First-principles data

| formula | space group | case | theory | remark | result |
|---|---|---|---|---|---|
| C1 Ga3 N3 Si1 | No. 6 | V$_{\mathrm{C}}^{0}$, supercell of 32 atoms | HSE06 | - | mean outward shift of the defect site's first shell of neighbours -0.046 Å; largest shift of a host atom 0.169 Å |
| Ag1 Mg4 Pd1 Pt2 | No. 166 | V$_{\mathrm{Pd}}^{0}$, 32-site supercell, all Δμ = 0 relative to the elemental phases | r²SCAN | - | defect formation energy 1.17 eV |
| Ga3 V1 Zn3 | No. 166 | - | LDA | - | calculated band gap 0.00 eV |
| Ba1 Se4 Sr1 Ti1 | No. 11 | Zr$_{\mathrm{Ti}}$, 1/4 substitution | BLYP | doubtful: it includes the strain energy of another functional's geometry | substitution energy -0.29 eV |
| Al1 Au5 Pd6 | No. 71 | V$_{\mathrm{Au}}^{0}$ (site 2 of 3), supercell of 24 atoms | LDA | - | density of states within about 0.4 eV of the Fermi level 0.530 states/eV per atom |
| Ta$_{2}$Si (ditantalum silicide) | No. 140 | - | optB86b-vdW | - | density of states within about 0.4 eV of the Fermi level 0.595 states/eV per atom |
| Au3 Sc1 | No. 59 | (001) face, 5.0-Å-thick slab | r²SCAN | doubtful | density of states within about 0.2 eV of the Fermi level 0.478 states/eV per atom |
| ordered In$_{0.25}$Ga$_{0.75}$Te$_{0.25}$Se$_{0.75}$ | No. 1 | Zn$_{\mathrm{Ga}}$ (next to 1 Ga, 2 Se and 1 Te), 1/12 substitution | PBEsol+D3(BJ) | - | calculated widest gap near the Fermi level 0.387 eV; calculated gap between filled and empty levels 0.000 eV |
| InGa3Al2P6 | C2 | (100) surface, 17.6 Å film | PBEsol+D3(BJ) | - | calculated band gap 1.08 eV |
| As3 Co1 Ir4 La2 | No. 115 | As$_{\mathrm{Ir}}^{0}$ (site 1 of 3), 30-site supercell, all Δμ = 0 relative to the elemental phases | r²SCAN | doubtful | defect formation energy 1.61 eV |
| ordered W$_{0.5}$Mo$_{0.5}$ | No. 38 | - | GGA-PBEsol | - | density of states within about 0.4 eV of the Fermi level 0.592 states/eV per atom |
| Mo3 Ta3 W2 | No. 166 | Sc$_{\mathrm{Ta}}$, 1/12 substitution | PET-MAD-S 1.6 (machine-learned potential) | - | substitution energy 0.87 eV |
| BiPO4 | Cmcm | Se substituting for O (site 2 of 2), 3.12% Se | HSE06 | - | mean distance from the doped site to its nearest neighbour 2.176 Å; change in volume per atom 7.039 % |
| ordered Ba$_{2}$Si$_{0.5}$Ge$_{0.5}$Te$_{4}$ | No. 6 | - | GGA-PBEsol | - | hole mass (harmonic mean over directions) 0.245 m_e; highest zone-centre vibration of the computed cell 353.2 cm⁻¹; energy of mixing from Ba2SiTe4 and Ba2GeTe4 in the P21/m structure 0.656 meV/atom |
| β-Y2Si2O7 | C2/m | Rh substituting for Y, 1 in 6 | WC | - | calculated widest gap near the Fermi level 1.910 eV; calculated gap between filled and empty levels 1.910 eV |
| RbNaMgO2 | - | (001) film, about 9 Å thick (on the ordered crystal's own axes), with Tl for the outermost Rb | rVV10 | - | calculated smallest direct gap 1.884 eV |
| scheelite-type lithium scandium tetrafluoride | - | (001) face, 10.0-Å-thick slab | HSE06 | - | calculated band gap 8.50 eV |
| Al (aluminum) | - | thin film exposing the (10$\bar{1}$1) face, approx. thickness 11 Å, Co instead of the outermost Al | WC | - | density of states within about 0.2 eV of the Fermi level 0.485 states/eV per atom |
| Cu3 Ni1 | No. 59 | (001) face, 4.3-Å-thick slab | HSE12s | - | work function 4.63 eV |
| Al1 Ca6 Ga2 Ir6 | No. 71 | - | PET-OMat-S (machine-learned potential) | - | bulk modulus 90 GPa |
| K$_{2}$UO$_{4}$ (potassium uranate) | No. 139 | (001) face, 6.6-Å-thick slab | HSE06 | - | electron affinity 0.71 eV |
| Al1 Ir1 Sc2 | No. 123 | (110) face, 9.3-Å-thick slab | r2SCAN+rVV10 | - | density of states within about 0.2 eV of the Fermi level 0.586 states/eV per atom |
| ordered In$_{0.5}$Ga$_{0.5}$Se$_{0.75}$Te$_{0.25}$ | No. 6 | - | vdW-DF2 | doubtful: the k-points may have missed a band edge, or a crossing of bands | calculated band gap 0.16 eV |
| YAg8 | I4/mmm | (101) surface, 7.6 Å film | r²SCAN | doubtful | density of states within about 0.2 eV of the Fermi level 0.490 states/eV per atom |